{"formula": "BiSbTe3", "sg": "No. 10", "case": "interstitial W atom (W(i)), an ordered alloy", "xc": "HSE", "nearest-neighbor W-Te distance (charge state +3) [angstrom]": 2.79, "nearest-neighbor W-Sb distance (charge state +2) [angstrom]": 2.74, "nearest-neighbor W-Te distance (charge state 0) [angstrom]": 2.44}